Computed values

compound  system  method  remark  change in the ferromagnetic slab's spin moment on coating [μB per molecule]
bare Ni(111) substrate  ordered monolayer of the thiol C11H22S (R-SH → RS* + ½ H2, R = undec-10-enyl), 5.5 molecules per nm², 2 per cell  r2SCAN+rVV10 on rev-vdW-DF2 geometries  not checked against measurements; uncertain by about 0.2 μB  -0.3